Simulation summary

Q: What does rVV10 give for trigonal In₂GaSc₃N₆ (indium gallium scandium nitride) [P31m]?
A: The effective mass of electrons is 0.19 mₑ.

Task: estimate the r2SCAN meta-GGA result for orthorhombic ZnGeAsP [I2₁2₁2₁].
Answer: average nearest-neighbor distance around P (CN = 4) 2.362 Å

Q: What does PBE+D3(BJ) give for a 2D form of monoclinic BiSb₃Te₆ [Cm] (1 monolayer) (remark: doubtful)?
A: The reciprocal of the direction-averaged inverse hole effective mass is 0.271 mₑ.

Task: estimate the HSE06@PBE result for a 2D form of orthorhombic HfNBr [Pmmn] (1 monolayer).
Answer: theoretical lowest direct bandgap 3.364 eV

Q: What does DFT (PBE) give for monoclinic GaCuSSe(010) [Cc] (slab thickness = 7.8 Å)?
A: The E_vac − E_VBM is 5.24 eV.

Q: What does DFT (PBEsol) give for tetragonal ordered Hf₀.₅Ti₀.₅N [P4/mmm]?
A: The ρ is 10.07 g/cm^3, the mean NN distance is 2.185 Å, the average nearest-neighbor distance around Hf (CN = 6) is 2.189 Å and the average nearest-neighbor distance around Ti (CN = 6) is 2.189 Å.

Task: estimate the BLYP result for a (110) slab of CoSi₂ (cobalt silicide) (approximately 8 Å thick, with Cu on the outermost Si sites).
Answer: near-Fermi-level density of states (DOS, window half-width ≈ 0.2 eV) 0.757 states/eV per atom, spin polarization near the Fermi level -3.66 % and maximum site-projected spin moment 0.133 μB

Q: What does PBE0@PBE give for a sheet of BiSbSeTe2?
A: The E_vac − E_VBM is 5.63 eV.

Task: estimate the DFT (PBEsol) result for Ti₂LiO₄ spinel.
Answer: near-Fermi-level density of states (DOS, window half-width ≈ 0.4 eV) 0.351 states/eV per atom

Task: estimate the DFT-LDA result for cubic Mg-Lu compound Mg₃Lu(111) [Pm3̄m] (slab thickness = 13.0 Å).
Answer: mean NN distance 3.153 Å, slab thickness between the outermost nuclei 10.38 Å and shortest nearest-neighbor distance 3.112 Å

Task: estimate the LAK result for neutral interstitial Ta in monoclinic Ta₅NbN₃ (tantalum niobium nitride) [Cm] (pure-element reservoirs, 27-atom supercell) (remark: doubtful: it includes the strain energy of another functional's geometry).
Answer: formation enthalpy 10.79 eV

Q: What does SevenNet-0 (machine-learned potential) give for NaCl-type InTe(001) (slab thickness = 12.6 Å)?
A: The E_surf is 0.09 J m⁻².